DFT results

C$_{10}$H$_{24}$Cl$_4$CuN$_4$S$_2$ [P$\bar{1}$, #2] | r²SCAN+rVV10 | energy above hull 144 meV/atom | cohesive energy 4.03 eV/atom | density 1.71 g/cm³
Ta12Cr [R-3m] | r2SCAN meta-GGA | interband ε2 (0.5 eV) 74 | interband ε2 (0.75 eV) 49 | interband ε2 (1 eV) 39 | interband ε2 (1.25 eV) 41 | interband ε2 (1.5 eV) 43 | interband ε2 (2 eV) 33
LaRhCuAl$_5$ [Imm2, #44] | r2SCAN meta-GGA | mean Bader basin volume (La) 22.8 Å³ | mean Bader basin volume (Rh) 34.8 Å³ | mean Bader basin volume (Cu) 26.4 Å³ | mean Bader basin volume (Al) 11.9 Å³
KAgPd$_2$F$_8$ [P2/m, #10] | r2SCAN meta-GGA | volume 15.6 Å³/atom